Ca2CrO6V [C2/m, #12] was studied in DFT-PBEsol, where its highest spin moment of any atom equals 2.181 μ_B.
Within DFT-PBEsol, Ag2MnSiS4 [I-42m] (spins up-up-down) is found to have a magnetization M of 0.21 μB per atom.
Within DFT (LDA), Fe3SiTe2 [P63/mmc, #194] is found to have a magnetization M of 1.05 μB per atom.
GePtSr [P213, #198] was studied in r2SCAN+rVV10, where its volume per atom equals 24.0 Å^3/atom.
Al5InP2Sb4 [Cm, #8] was studied in DFT-r2SCAN, where its CBM effective mass equals 0.17 m_0.
KTlCl4 [I41/a] was studied in GW (G0W0@PBE), where its computed Eg equals 4.95 eV.
molybdenum monocarbide [P63/mmc, #194] was studied in DFT-r2SCAN, where its longitudinal sound velocity vl (polycrystalline) equals 7.408 km s⁻¹, its polycrystalline transverse sound velocity equals 3.530 km s⁻¹ and its θD from elastic constants equals 516.6 K. In experiments on MoC (phase not stated), the Debye temperature is 620 K.
Within DFT-r2SCAN, dipotassium peroxide [Cmce, #64] (remark: doubtful) is found to have a directional harmonic mean hole mass ⟨1/mh*⟩⁻¹ of 4.016 m_0.
Within PET-OMat-S (machine-learned potential), Mg4PdZn2 [R-3m, #166] is found to have a lowest q = 0 optical phonon frequency ν_opt (minus sign if imaginary) of 75.22 cm-1.
Within MS0, Ge6HfNi6 [P6/mmm, #191] is found to have a density of states N(E) averaged over approximately EF ± 0.4 eV of 0.570 states/eV per atom.
Within PBEsol+DMFT, S3Sn2Te3Ti [P3m1, #156] is found to have a largest long-lived d-shell local moment in the paramagnetic state of 0.116 μ_B, a highest instantaneous on-site magnetic moment of the d electrons of 1.481 μ_B and a quasiparticle mass enhancement 1/Z of 1.046.
Within DFT-PBEsol, ordered Ag2Si0.5Ge0.5S3 [P1, #1] is found to have a volume per atom of 21.0 Å^3/atom.
Zr2NiSbP [P63/mmc] (+1.2% biaxial strain in the (0001) plane) was studied in v2-sregTM, where its density of states N(E) averaged over approximately EF ± 0.2 eV equals 0.552 states/eV per atom.
Within HSEsol, ordered Ta0.25Nb0.75As0.5P0.5 [Cm, #8] (+1.5% isotropic strain within the (001) plane) is found to have a computed Eg of 0.00 eV.
Within DFT (LDA), HfNi4Li [F-43m] is found to have a density of states N(E) averaged over approximately EF ± 0.2 eV of 0.832 states/eV per atom.
BrI3Na2Sn [I4mm, #107] was studied in PET-OMat-S (machine-learned potential), where its enthalpy of formation equals -0.99 eV per atom.